Calculated properties

## Mo3NbTa(11-20) slab (R3m, #160), 6.8 Å film
GGA-PBE results
density of states N(E) averaged over approximately E_F ± 0.2 eV: 1.092 states/eV per atom

## Ag4CuMg3 (C222, #21)
EAM (force field) results
remark: doubtful: it relaxed to a cell whose proportions differ from the given one's by over 8%
cell volume per atom: 18.2 Å³ per atom

## C3GeSn2Zr2 (Cmm2, #35)
GGA-PBE results
average distance between Zr and its 4 nearest neighbours: 2.316 Å

## cadmium iodide (R3m, #160), atomically thin sheet, 2 layers
LDA results
conduction band minimum below the vacuum level: 4.33 eV